First-principles data

- monoclinic Sn4Ge3As2Te7 [No. 8]: r2SCAN+rVV10 mass density 6.21 g/cc, E_coh 3.21 eV atom⁻¹, D(EF) 0.05 per eV per atom
- triclinic Cs3NiO6 [No. 2]: r2SCAN+U mass density 4.06 g/cc, E_compound − E_competing phases 16 meV per atom
- CsFeMoBr6 [C2]: r2SCAN+U mass density 4.28 g/cc, E_compound − E_competing phases 142 meV per atom
- monoclinic Sb2Te2Se [No. 11]: r2SCAN+rVV10 mass density 5.97 g/cc, E_compound − E_competing phases 16 meV per atom, E_coh 2.84 eV atom⁻¹
- Ca2ThAl6 [P6/mmm]: r2SCAN meta-GGA mass density 3.84 g/cc, E_compound − E_competing phases 79 meV per atom, E_coh 3.85 eV atom⁻¹, D(EF) 0.43 per eV per atom
- cubic PdNaH3 [No. 221]: r2SCAN meta-GGA mass density 4.80 g/cc, E_compound − E_competing phases -60 meV per atom, E_coh 2.74 eV atom⁻¹, D(EF) 0.12 per eV per atom
- monoclinic FeSbO2F2 [No. 15]: r2SCAN+U mass density 5.17 g/cc, E_compound − E_competing phases -3 meV per atom
- Mn2ZrN4 [Fd-3m]: r2SCAN meta-GGA mass density 5.61 g/cc, E_compound − E_competing phases 138 meV per atom, E_coh 5.27 eV atom⁻¹
- tetragonal Ga2Rh2La [No. 129]: r2SCAN+rVV10 mass density 8.64 g/cc, E_compound − E_competing phases 14 meV per atom, E_coh 5.27 eV atom⁻¹, D(EF) 0.46 per eV per atom
- Os2ZrAl [Fm-3m]: GGA-PBE mass density 13.08 g/cc, E_coh 7.02 eV atom⁻¹, D(EF) 0.86 per eV per atom
- Ti3VC3N [Pm-3m]: r2SCAN meta-GGA mass density 5.28 g/cc, E_compound − E_competing phases 21 meV per atom, E_coh 6.93 eV atom⁻¹, D(EF) 0.35 per eV per atom
- triclinic AlPb2Br7 [No. 1]: r2SCAN+rVV10 mass density 4.66 g/cc, E_coh 3.10 eV atom⁻¹
- tetragonal MgRbBr3 [No. 127]: r2SCAN meta-GGA mass density 3.85 g/cc, E_compound − E_competing phases 24 meV per atom, E_coh 3.11 eV atom⁻¹
- orthorhombic InBa2KS4 [No. 36]: r2SCAN+rVV10 mass density 4.19 g/cc, E_coh 4.29 eV atom⁻¹
- CrNb2O6 [Cmmm]: r2SCAN+U mass density 4.61 g/cc, E_compound − E_competing phases 148 meV per atom
- orthorhombic CdTbCsTe3 [No. 63]: GGA-PBE mass density 5.54 g/cc, E_compound − E_competing phases -16 meV per atom [experiment: density = 5.883 g/cm³ (orthorhombic, calculated from X-ray cell)]
- rhombohedral Zn4Pd3 [No. 148]: r2SCAN meta-GGA mass density 9.85 g/cc, E_compound − E_competing phases 28 meV per atom, E_coh 3.10 eV atom⁻¹, D(EF) 0.27 per eV per atom
- tetragonal Al2U4C3 [No. 123]: GGA-PBE mass density 11.24 g/cc, E_compound − E_competing phases 92 meV per atom, E_coh 6.24 eV atom⁻¹, D(EF) 2.13 per eV per atom
- Fe3Co3AsP2 [Imm2]: r2SCAN meta-GGA mass density 6.82 g/cc, E_compound − E_competing phases 129 meV per atom, E_coh 4.44 eV atom⁻¹, D(EF) 0.24 per eV per atom
- orthorhombic InOF [No. 70]: r2SCAN meta-GGA mass density 6.27 g/cc, E_compound − E_competing phases 68 meV per atom, E_coh 4.28 eV atom⁻¹ [experiment: density = 6.6 g/cm³]
- triclinic Mn2CoNiTe4 [No. 1]: r2SCAN meta-GGA mass density 5.43 g/cc, E_compound − E_competing phases 114 meV per atom, E_coh 3.38 eV atom⁻¹
- AlB2-type UB2: r2SCAN meta-GGA mass density 12.90 g/cc, E_compound − E_competing phases -128 meV per atom, E_coh 6.55 eV atom⁻¹, D(EF) 0.66 per eV per atom [experiment: density = 12.7 g/cm³ (298 K), cohesive energy = 430.3 kcal/mol, or 6.22 eV per atom (derived from the formation enthalpy)]
- Ni2FeS4 [Fd-3m]: r2SCAN meta-GGA mass density 4.47 g/cc, E_compound − E_competing phases -16 meV per atom, E_coh 4.20 eV atom⁻¹, D(EF) 0.45 per eV per atom [experiment: density = 4.725 g/cm³ (violarite, spinel type, 298 K, X-ray diffraction)]
- rhombohedral Co7Fe4Mn4Si5 [No. 160]: r2SCAN meta-GGA mass density 7.56 g/cc, E_compound − E_competing phases 26 meV per atom, E_coh 4.79 eV atom⁻¹, D(EF) 0.38 per eV per atom